Calculated properties

We ran HSE06 ΔSCF on r²SCAN geometries on an O atom (neighbours Ga at 1.87 Å (which has 4 O), Ga at 2.04 Å (5 O), Zn at 2.24 Å (5 O), In at 2.25 Å (6 O), Zn at 2.48 Å (3 O); 3.72 Å from the defect) at an O vacancy (charge 0; the missing O was bonded to 1 In and 2 Zn; nearest metals Zn at 1.4 Å, In at 1.7 Å, Zn at 1.8 Å, In at 3.2 Å and Zn at 3.5 Å) in amorphous InGaZnO4 (cooled at 270 K/ps) (remark: not checked against measurements; a learned potential made the glass; the structure isn't a minimum in HSE06) and found that its O 1s core-level binding energy shift relative to the O average in the defect-free film is 0.41 eV.